DFT results

According to r2SCAN+D3(BJ), triclinic C18H12F4 in P-1 has a theoretical band gap of 1.58 eV.
At the r2SCAN level, rhombohedral HgSc4P4Te in R3m (lattice fixed to that of HgIn4P4Te) shows a mean distance to the nearest neighbour of 2.573 Å and a mean distance from the Sc site to its 4 nearest neighbours of 2.586 Å.
At the r2SCAN level, tetragonal HfPd2In in P4/mmm (under biaxial strain of +0.8% in the (001) plane) (remark: without LO-TO splitting) shows a top optical phonon of 165 cm⁻¹.
According to PBEsol, cubic CoMn7 in Fm-3m (remark: not the ground state; doubtful; without LO-TO splitting) has a top optical phonon of 242 cm⁻¹.